Compound	Symmetry	Functional	Bulk modulus [GPa]
C₉H₁₄N₂O₂S₂	P1̄	r2SCAN+rVV10	12